Simulation summary

DFT-PBEsol predicts that Zn2AsBr (space group P3m1) has a lowest zone-center optical phonon frequency (negative if imaginary) of 34.60 cm⁻¹. SevenNet-l3i5 (machine-learned potential) gives ordered HgSe$_{0.5}$Te$_{0.5}$ (space group #160) a lowest zone-center optical phonon frequency (negative if imaginary) of 19.85 cm⁻¹. DFT-PBE gives ordered Na$_{0.25}$K$_{0.75}$H (space group #47) a lowest zone-center optical phonon frequency (negative if imaginary) of -144.9 cm⁻¹. PBE+D3(BJ) predicts that Bi$_2$Te$_2$ClI (space group #156) has a lowest zone-center optical phonon frequency (negative if imaginary) of 20.02 cm⁻¹. DFT-r2SCAN gives SrPbNb2O6 (space group P4/mmm) a lowest zone-center optical phonon frequency (negative if imaginary) of -44.77 cm⁻¹. GFN1-xTB (tight binding) predicts that Ge$_2$Si (space group #119) (+2% biaxial strain in the (001) plane, other dimensions held) has a lowest zone-center optical phonon frequency (negative if imaginary) of 73.48 cm⁻¹. PET-OMat-S (machine-learned potential) predicts that Ru$_2$WTi (space group #123) has a lowest zone-center optical phonon frequency (negative if imaginary) of 128.0 cm⁻¹. DFT-PBE gives germanium difluoride (space group #62) a lowest zone-center optical phonon frequency (negative if imaginary) of -96.46 cm⁻¹, an average high-frequency dielectric constant of 2.788 and a long-wavelength index of refraction (isotropic average) of 1.670. PET-MAD-S 1.6 (machine-learned potential) predicts that Zn$_4$MgS$_4$Se (space group #160) has a lowest zone-center optical phonon frequency (negative if imaginary) of 41.97 cm⁻¹. AM05 gives CuAgCl$_2$ (space group #156) (+3.6% biaxial strain in the (0001) plane) a lowest zone-center optical phonon frequency (negative if imaginary) of 15.31 cm⁻¹. GFN1-xTB (tight binding) predicts that Ga6AlN2As5 (space group Cm) has a lowest zone-center optical phonon frequency (negative if imaginary) of 49.59 cm⁻¹. DFT-PBEsol predicts that wurtzite CdS (space group P63mc) (-1.2% biaxial strain in the (11-20) plane) has a lowest zone-center optical phonon frequency (negative if imaginary) of 40.58 cm⁻¹.